crystal	symmetry	method	modulus of elasticity in shear [GPa]	Young's modulus (Y) [GPa]
Sc2Sn3Cl12	Pm	r²SCAN+rVV10	6	16
Mn3Zn2N	P4132	r2SCAN meta-GGA	77	183